Calculations on As1 Ga2 In2 Sb3 in P3m1 with DFT-PBEsol yield a bulk elastic modulus of 48 GPa.